At the DFT (PBEsol) level, Hf1 Se4 Sn1 (space group P-4m2, no. 115) (P = 0.5 GPa) shows a mean atomic volume of 24.1 Å³/atom.

According to MACE-MPA-0 (machine-learned potential), O8 Ti3 Zr1 (space group C222, no. 21) (under uniaxial strain of +1% in the [001] direction) has a mean atomic volume of 12.6 Å³/atom.